First-principles data

When a (010) slab of Al2Ti in Pmmn (9.4 Å thin film) is calculated with DFT-LDA, the density of states within about 0.2 eV of the Fermi level is 0.833 states/eV per atom.
When CdHg2ZnS4 in I-42m is calculated with HSE06 hybrid DFT, the computed smallest direct gap is 1.361 eV.
When CoNb2Si2 in C2/m is calculated with HSE06 hybrid DFT, the density of states within about 0.2 eV of the Fermi level is 0.291 states/eV per atom.
We ran GAM on a (001) slab of CuFePd3 in Cmcm (3.9 Å thin film) and found that its density of states within about 0.2 eV of the Fermi level is 1.001 states/eV per atom, its spin polarisation near the Fermi level is -62.31 % and its largest spin moment on one atom is 3.409 μB.
We ran DFT (PBEsol) on a neutral Mg-on-Sn antisite in Mg2Rh4SnGe in P4/mmm (32-atom cell) and found that its density of states within about 0.4 eV of the Fermi level is 0.305 states/eV per atom.
When a (110) slab of GeSi3 in I-42d (H-passivated thin film, t = 7.8 Å) is calculated with DFT (PBEsol), the electron affinity is 3.53 eV.
When a (11-20) slab of Ge4SSe4Sn in R3m (7.9 Å thin film) is calculated with PET-OMAD-S (machine-learned potential), the surface energy is 0.30 J/m2.
We ran r2SCAN meta-GGA on silicon replacing arsenic (8-fold site) in As3InIr4La2 in P-4m2 (1 in every 12 substituted) and found that its lattice constant a is 4.209 Å, its lattice constant c is 10.86 Å, its mean distance from the doped site to its 8 nearest neighbours is 2.763 Å and its change in volume per atom is -0.366 %.
When Co2Mo3RuSi3 in P3m1 is calculated with MACE-MPA-0 (machine-learned potential), the volume is 15.1 Å³/atom.
When a (100) slab of potassium monophosphide in P2_12_12_1 (9.0 Å thin film) is calculated with HISS, the ionization energy is 2.75 eV.
We ran r2SCAN meta-GGA on a neutral indium-on-tin antisite defect (5-fold site) in Ba2GeIn4Sn3 in P-4m2 (30-atom host supercell) and found that its mean outward shift of the defect site's first shell of neighbours is -0.043 Å and its largest shift of a host atom is 0.049 Å.
We ran HSE06 hybrid DFT on the (001) surface of K2IrBr6 in C2/m (17.8 Å film) (remark: doubtful) and found that its computed band gap is 0.84 eV.
When Ca2O12Se2SiTi in C2 is calculated with MS1 (remark: doubtful: it includes the strain energy of another functional's geometry), the energy of mixing from CaTiSeO6 and CaSiSeO6 in the P312 structure is 5.894 meV/atom.
We ran PET-OMat-S (machine-learned potential) on Nb8Ru in I4/mmm and found that its shear modulus (Hill average) is 37.60 GPa, its Young's modulus (Hill average) is 105.7 GPa, its elastic constant C11 is 276.8 GPa, its elastic constant C12 is 139.8 GPa, its elastic constant C13 is 142.7 GPa and its elastic constant C33 is 277.9 GPa.
We ran rVV10 on mercury replacing indium in Bi2Te3-type indium sesquitelluride (1 in every 14 substituted) and found that its lattice constant a is 4.400 Å, its lattice constant c is 28.65 Å, its mean distance from the doped site to its 6 nearest neighbours is 3.111 Å and its change in volume per atom is -0.531 %.
We ran r2SCAN meta-GGA on Mn substituting for V in Cs2KVCl6 in Fm-3m (1 in 4) (remark: doubtful: the average over energy may be far from the value at the Fermi level itself, and can even change the other way) and found that its density of states within about 0.4 eV of the Fermi level is 0.318 states/eV per atom.